CsVCl3 (P6_3/mmc, no. 194), biaxial ε_∥ = +0.5%, (0001) plane by PET-OMat-S (machine-learned potential) → strain energy E_s 0.123 meV/atom, average in-plane stress (σ_xx + σ_yy)/2 (tensile > 0) 0.134 GPa
pyrochlore In2Ge2O7, -1.2% [110] uniaxial strain by PET-OMat-S (machine-learned potential) → strain energy E_s 0.927 meV/atom, uniaxial stress (+ tensile, − compressive) -2.286 GPa
Cd3Hg2SSe4 (R3m), +2% uniaxial strain along [0001], other dimensions held by MS-PBEl → strain energy E_s 2.367 meV/atom, uniaxial stress (+ tensile, − compressive) 1.527 GPa
wurtzite GaAs (P63mc), +3% biaxial strain in the (11-20) plane by DFT-LDA → strain energy E_s 18.95 meV/atom, average in-plane stress (σ_xx + σ_yy)/2 (tensile > 0) 4.287 GPa
Ca2Al3Ga5 (Amm2, no. 38), +3% (010) biaxial strain, out-of-plane dimension fixed by PET-OMat-S (machine-learned potential) → strain energy E_s 13.41 meV/atom, average in-plane stress (σ_xx + σ_yy)/2 (tensile > 0) 3.202 GPa
MoNi9As2 (P4/mmm, no. 123), biaxial ε_∥ = +2.4%, (110) plane by SevenNet-l3i5 (machine-learned potential) → strain energy E_s 10.61 meV/atom, average in-plane stress (σ_xx + σ_yy)/2 (tensile > 0) 5.981 GPa
PbZrO3 (R-3c, no. 167), shear strain of +4.5% between the [1-100] and [0001] directions by SevenNet-0+D3(BJ) (machine-learned potential) → strain energy E_s 2.079 meV/atom, shear stress 1.976 GPa
brownmillerite Sr2In2O5 (Ima2), -1.5% uniaxial strain along [010], other dimensions held by r2SCAN meta-GGA → strain energy E_s 2.317 meV/atom, uniaxial stress (+ tensile, − compressive) -2.841 GPa
beta-WB (Cmcm, no. 63), +0.8% [010] uniaxial strain by PET-OMat-S (machine-learned potential) → strain energy E_s 0.616 meV/atom, uniaxial stress (+ tensile, − compressive) 2.368 GPa
SnPt2S4Se2 (P3m1), -0.75% biaxial strain in the (0001) plane by PET-MAD-S 1.6+D3(BJ) (machine-learned potential) → strain energy E_s 1.342 meV/atom, average in-plane stress (σ_xx + σ_yy)/2 (tensile > 0) -1.358 GPa
CdO (Fm-3m), +2% biaxial strain in the (001) plane, other dimensions held by PET-MAD-S 1.6 (machine-learned potential) → strain energy E_s 10.04 meV/atom, average in-plane stress (σ_xx + σ_yy)/2 (tensile > 0) 5.814 GPa
Ag2HgSnSTe3 (Cm, no. 8), biaxial ε_∥ = +0.8%, (010) plane by r2SCAN meta-GGA → strain energy E_s 0.753 meV/atom, average in-plane stress (σ_xx + σ_yy)/2 (tensile > 0) 0.498 GPa
In6GaAs6Sb (R3m, no. 160), biaxial ε_∥ = +2.4%, (0001) plane by BEEF-vdW → strain energy E_s 9.564 meV/atom, average in-plane stress (σ_xx + σ_yy)/2 (tensile > 0) 2.038 GPa
Fe2Ni7 (P-62m, no. 189), biaxial ε_∥ = +2.4%, (10-10) plane by PET-OMat-S (machine-learned potential) → strain energy E_s 11.73 meV/atom, average in-plane stress (σ_xx + σ_yy)/2 (tensile > 0) 6.705 GPa
Ti3Co5Al4 (Pmm2, no. 25), biaxial ε_∥ = +1.5%, (010) plane by EAM (force field) (remark: doubtful: it relaxed to a cell whose proportions differ from the given one's by over 8%) → strain energy E_s 3.353 meV/atom, average in-plane stress (σ_xx + σ_yy)/2 (tensile > 0) 2.302 GPa
Pb3GeO8 (P2, no. 3), biaxial ε_∥ = -3%, (001) plane by PET-OMat-S (machine-learned potential) → strain energy E_s 15.03 meV/atom, average in-plane stress (σ_xx + σ_yy)/2 (tensile > 0) -6.398 GPa
Pd20AgAu3 (I4/mmm, no. 139), +2.4% [110] uniaxial strain by EAM (force field) → strain energy E_s 1.930 meV/atom, uniaxial stress (+ tensile, − compressive) 1.721 GPa
NiPd2Fe (P4/mmm), +2% biaxial strain in the (001) plane, other dimensions held by EAM (force field) → strain energy E_s 11.28 meV/atom, average in-plane stress (σ_xx + σ_yy)/2 (tensile > 0) 6.538 GPa
NiWSe4 (P2/c, no. 13), +0.75% [100] uniaxial strain by SevenNet-l3i5 (machine-learned potential) → strain energy E_s 0.193 meV/atom, uniaxial stress (+ tensile, − compressive) 0.430 GPa
rhombohedral graphite (C), +2% [0001] uniaxial strain by DFT-LDA → strain energy E_s 0.001 meV/atom, uniaxial stress (+ tensile, − compressive) 0.558 GPa
3R-InSe, biaxial ε_∥ = -1.2%, (10-10) plane by r2SCAN+D3(BJ) → strain energy E_s 1.529 meV/atom, average in-plane stress (σ_xx + σ_yy)/2 (tensile > 0) -0.682 GPa
Lu3ScSb4 (Pm-3m, no. 221), ε = +3% along [111], all other strain components zero by GGA-PBEsol (remark: doubtful) → strain energy E_s 5.464 meV/atom
Sr3SiO (Pnma, no. 62), shear strain of +2.25% between the [100] and [010] directions by r2SCAN meta-GGA → strain energy E_s 1.571 meV/atom, shear stress 0.859 GPa
BaCaNH (P6_3mc, no. 186), ε = +2.4% along [0001], all other strain components zero by GGA-PBEsol → strain energy E_s 2.290 meV/atom, uniaxial stress (+ tensile, − compressive) 1.769 GPa